Computed values

With r2SCAN+D4, we obtain for rhombohedral AlZn$_2$Ba (11$\bar{2}$0) (R3m) (film thickness 8.7 Å) (remark: doubtful) a density of states within about 0.2 eV of the Fermi level of 0.413 states/eV per atom.
Calculations on a (010) thin film of Mo$_2$WTa (~9 Å thick, indexed on the ordered crystal's axes, outermost Mo replaced by Ru) with r²SCAN yield a density of states within about 0.2 eV of the Fermi level of 0.880 states/eV per atom.
Calculations on hexagonal InAu$_2$Sr (P6$_3$/mmc) with r2SCAN-L yield a density of states within about 0.2 eV of the Fermi level of 0.472 states/eV per atom.
With rev-vdW-DF2, we obtain for monoclinic AgBa$_4$Ge (001) (C2/c) (film thickness 6.2 Å) a density of states within about 0.2 eV of the Fermi level of 0.864 states/eV per atom.